Calculated properties

1. wurtzite GaN (space group P63mc), vacancy of Ga, charge -1, spin 1, about Cs symmetry, nucleus: Ga with 4 N at 1.87 to 2.01 Å, 4.68 Å from the atom with the most spin: r²SCAN on HSE06 geometries ⁶⁹Ga quadrupole coupling constant -26.1 MHz, N↑ − N↓ in the atom's Voronoi cell 0.001 electrons